DFT results

According to r²SCAN molecular dynamics, one impact of a neutral 25 eV He atom on bare W(100) (incident along the normal, on a line that passes 1.45 Å from W at the top and 1.70 Å from W at the top, slab at 0 K) (remark: one trajectory, not a mean) has a final translational energy E_f of scattered He of 15.58 eV, an E_f/E_i of the scattered He of 62.3 %, a polar exit angle θ_f of scattered He, measured from the normal of 15 ° and a total scattering angle of reflected He with respect to the incident beam direction of 165 °.